ordered HgSnS<sub>1.5</sub>Te<sub>0.5</sub> (Pmmm) by PW91 → density of states within about 0.2 eV of the Fermi level 0.308 states/eV per atom
NiZnO<sub>4</sub> (Amm2) by rev-vdW-DF2 → density of states within about 0.2 eV of the Fermi level 0.490 states/eV per atom